DFT results

InAlP2 (space group P-4m2) in which Zn replaces 6.25% of the Al atoms (6.8×10²⁰ cm⁻³), ordered alloy, periodic array of neutral dopants, at the undoped r2SCAN lattice, no spin-orbit coupling
functional: TASK on r2SCAN geometries
remark: the same calculation in HSE06 missed its lab check
m*_opt along c (rigid-band model of the undoped host at the same hole density): 0.723 m_0
Drude optical mass transverse to c for the rigid valence bands of the undoped host with the same number of holes: 0.613 m_0

Sc-doped InGaZnO4 (R3m, 11.1% of Zn sites substituted, 1.4×10²¹ cm⁻³), crystal with Ga and Zn in separate layers, periodic array of neutral dopants, at the undoped r2SCAN lattice, no spin-orbit coupling
functional: TASK on r2SCAN geometries
remark: the same calculation in HSE06 missed its lab check
Drude effective mass in the c direction of the dopant-free host with the same number of electrons in rigid bands: 0.557 m_0
conductivity effective mass perpendicular to c (pristine host, rigid-band model, same electron density): 0.444 m_0

W-doped InGaZnO4 (R3m, 6.25% of Zn sites, 7.7×10²⁰ cm⁻³), crystal with Ga and Zn in separate layers, periodic array of neutral dopants, at the undoped r2SCAN lattice, site symmetry 3m, no spin-orbit coupling
functional: LAK on r2SCAN geometries
remark: the same calculation in HSE06 missed its lab check
Drude effective mass in the c direction of the dopant-free host with the same number of electrons in rigid bands: 0.604 m_0
conductivity effective mass perpendicular to c (pristine host, rigid-band model, same electron density): 0.456 m_0

Ti-doped InGaZnO4 (R3m, 25% of Zn sites substituted, 3.1×10²¹ cm⁻³), crystal with Ga and Zn in separate layers, periodic array of neutral dopants, at the undoped r2SCAN lattice, site symmetry m, no spin-orbit coupling
functional: r²SCAN
remark: the same calculation in HSE06 missed its lab check; another form is close in energy, and other methods may prefer it
Drude effective mass in the c direction of the dopant-free host with the same number of electrons in rigid bands: 1.01 m_0
conductivity effective mass perpendicular to c (pristine host, rigid-band model, same electron density): 0.561 m_0

γ-InSe (R3m) with As on 3.12% of the Se sites (5.3×10²⁰ cm⁻³), bulk layered crystal, periodic array of neutral dopants, site beside 3 In (in its layer's lower half, along z), at the undoped r2SCAN+rVV10 lattice, site symmetry 3m, no spin-orbit coupling
functional: r2SCAN on r2SCAN+rVV10 geometries
remark: the same calculation in HSE06 missed its lab check; another form is close in energy, and other methods may prefer it
m*_opt along c (rigid-band model of the undoped host at the same hole density): 0.249 m_0
Drude optical mass transverse to c for the rigid valence bands of the undoped host with the same number of holes: 1.37 m_0